First-principles data

| Formula | Space group | Theory | Result |
|---|---|---|---|
| SrPu3Br8 | R-3m | r²SCAN+rVV10 | N(E_F) with SOC 0.35 per eV per atom |
| Hf3Te2 | I4/mmm | r²SCAN+rVV10 | N(E_F) with SOC 0.38 per eV per atom |
| InLi3Sb2 | Ibam | r²SCAN | N(E_F) with SOC 0.04 per eV per atom |
| Ta6C3N | R3 | r²SCAN | N(E_F) with SOC 0.45 per eV per atom; atomization energy per atom with SOC 8.04 eV/atom |
| IrSr3Ba | P21 | r²SCAN+rVV10 | N(E_F) with SOC 0.62 per eV per atom |
| Ta2ZrN | P4/nmm | r²SCAN | N(E_F) with SOC 0.61 per eV per atom; atomization energy per atom with SOC 7.30 eV/atom |
| Al4CuIr2 | R-3m | r²SCAN | N(E_F) with SOC 0.18 per eV per atom; atomization energy per atom with SOC 5.19 eV/atom |
| VBi12O20 | I23 | r²SCAN+U | N(E_F) with SOC 0.16 per eV per atom |
| Sc9Te2 | Cmc21 | r²SCAN | N(E_F) with SOC 0.69 per eV per atom |
| PbSe2 | I4/mcm | r²SCAN+rVV10 | N(E_F) with SOC 0.02 per eV per atom |
| Ca6RhPt | Amm2 | r²SCAN+rVV10 | N(E_F) with SOC 0.56 per eV per atom; atomization energy per atom with SOC 3.48 eV/atom |
| TiBi | P4/nmm | r²SCAN+rVV10 | N(E_F) with SOC 0.72 per eV per atom |
| Hf5MgN6 | C2/m | r²SCAN | N(E_F) with SOC 0.23 per eV per atom; atomization energy per atom with SOC 6.88 eV/atom |
| GaNi6W | P4/mmm | r²SCAN | N(E_F) with SOC 0.76 per eV per atom |
| MnP-type zirconium monotelluride | - | r²SCAN | N(E_F) with SOC 0.38 per eV per atom |
| Ti2WO6 | P-31m | r²SCAN | N(E_F) with SOC 0.29 per eV per atom; atomization energy per atom with SOC 6.58 eV/atom |